Simulation summary

Measurements on MgSnO3 (phase not stated) find an optical gap of 3.38 eV (film, direct allowed, spray-deposited from 1:1 Mg:Sn solution, annealed at 500 C, Tauc plot). According to HSE06@PBE, MgSnO3 (I4/mcm) has a computed band gap of 2.9 eV. At the MACE-MPA-0 (machine-learned potential) level, CuAl2O4 spinel (constrained to the CuGa2O4 lattice) shows a longitudinal wave speed cL in a polycrystal of 6.837 km s⁻¹, an isotropic aggregate VS of 3.880 km s⁻¹ and a ΘD (elastic) of 582.5 K. At the PBE level, GaAlSb2 (R3m) shows a min. optical phonon freq. at Γ (imag. as negative) of 45.48 cm^-1. At the PBEsol level, SiGe (P3m1) (biaxially strained by -0.75% in the (0001) plane) shows an average volume per atom of 21 Å3/atom. At the PBE0 level, Sr2ZrTiO6 (P4/mmm) (under 5 GPa pressure) shows a computed smallest valence-to-conduction band gap at the same k-point of 4.718 eV. At the PBE level, ZnSnPAs (I212121) shows an average volume per atom of 25 Å3/atom. According to r2SCAN+rVV10, TaWSn2S8 (Pmm2) has a heat of formation of -0.5 eV/atom. At the r2SCAN+rVV10 level, Ge2ZrTiO6 (I4mm) shows an average volume per atom of 13 Å3/atom. Experiment gives La2O3 (C-form, Ia-3) an optical gap of 5.6 eV (film, onset of strong absorption, UV absorption edge). At the r²SCAN level, La2O3 (P6/mmm) (+2% biaxial strain in the (0001) plane) shows a computed smallest valence-to-conduction band gap at the same k-point of 2.430 eV. According to PBE, AuMn2TiO4 (Pmmm) has a computed band gap of 0.0 eV. At the PBEsol level, alpha-cristobalite SiO2 (P41212) shows a nearest-neighbor distance averaged over all atoms of 1.630 Å and a minimum nearest-neighbour distance for Si of 1.630 Å. At the PET-OMAD-S (machine-learned potential) level, a two-dimensional crystal of Bi3Sb3Se2STe6 (+4.5% in-plane uniaxial strain perpendicular to the shortest lattice vector) shows a strain energy per atom of 6.875 meV atom⁻¹ and a uniaxial stress as force per unit width (positive for tension) of 1.601 N/m. At the mBJ level, CaMgAsI (Pmm2) (biaxially strained by +1% in the (001) plane) shows a computed band gap of 2.1 eV. According to PBE, Pb2TiRuO6 (Pmm2) (biaxially strained by -0.8% in the (001) plane) has a d_max from Pb to its first coordination shell of 3.061 Å and a perpendicular strain ε⊥ along the (001) normal of 0.863 %. At the PBE+D3(BJ) level, W2S3Te (Imm2) (biaxially strained by +2.4% in the (010) plane) (remark: doubtful: the gap is so narrow that the bands may be inverted) shows a conduction-band effective mass of 0.41 m0. At the MACE-MPA-0 (machine-learned potential) level, SnGe3 (P-6m2) shows an average volume per atom of 26 Å3/atom.